Simulation summary

| Crystal | Space group | System | Functional | Remark | Formation energy relative to that of off-center Ti on Co's site [eV] | Formation energy relative to the most stable Ti site in the extreme Co-rich limit, where a native defect has zero formation energy [eV] | Formation energy relative to the most stable Ti site in the extreme Si-rich limit, where a native defect has zero formation energy [eV] | E_f − E_f,min for Ti sites at mid-range chemical potentials [eV] |
|---|---|---|---|---|---|---|---|---|
| cobalt disilicide | Fm-3m | V(Co)-Ti(i) associate, in a hole beside the vacant site | RPBE | not checked against measurements; probably only metastable against splitting into two defects | -0.90 | 1.55 | 0.64 | 1.10 |